DFT results

NbIrSi [No. 216] was studied in PET-OMAD-S (machine-learned potential), where its bulk modulus equals 178 GPa.